Simulation summary

Task: estimate the PBEsol on HSE06 geometries result for the La(Hf)-W(Hf) complex in baddeleyite-type HfO2 (charge -2, spin 3/2, about C1 symmetry, nucleus: Hf with 7 O at 2.04 to 2.23 Å, 3.35 Å from the atom with the most spin) (remark: hardly checked against measurements for such a metal; the isotropic part lacks core polarization).
Answer: isotropic component of the ¹⁷⁷Hf hyperfine tensor 6.27 MHz and ¹⁷⁷Hf dipolar HFC A_dip (A∥ = A_iso + 2A_dip) -0.12 MHz